OH-terminated amorphous InGaZnO4 (6.9 OH/nm²), reaction O-Ta(NtBu)(NEt2)2* + H2O → O-Ta(NtBu)(NEt2)(OH)* + HNEt2 (co-reactant's ligand exchange; following O-H* + Ta(NtBu)(NEt2)3 → O-Ta(NtBu)(NEt2)2* + HNEt2; the grafted Ta is bonded to two O of the surface), cell cross-section 1.16 nm² parallel to the surface by RPBE//r2SCAN+rVV10 (remark: not checked against measurements; one patch of a glass that a learned potential made; the reference surface relaxed to a lower form) → adsorption energy before reaction (negative if bound) -0.30 eV, reaction energy (from the separated reactants to the separated products) -0.97 eV, reaction energy (from the separated reactants to the separated products, at the best site found) -0.83 eV, reaction energy (from the separated reactants to the adsorbed products, before desorption) -0.25 eV, desorption energy of the gaseous product -0.72 eV
alpha-quartz SiO2 [P3221], Ir on Si's site, net spin 0 μB at charge +1 and 1 μB at charge 0, in a metastable form at charge 0 by HISS (remark: such values missed their lab check) → relaxation energy (charge +1, from the geometry of charge 0) 1.37 eV, Huang Rhys factor (charge +1, from the geometry of charge 0) 51, effective phonon energy (charge +1, along the +1/0 configuration coordinate) 21 meV, relaxation energy (charge 0, from the geometry of charge +1) 1.63 eV, Huang Rhys factor (charge 0, from the geometry of charge +1) 51, effective phonon energy (charge 0, along the +1/0 configuration coordinate) 27 meV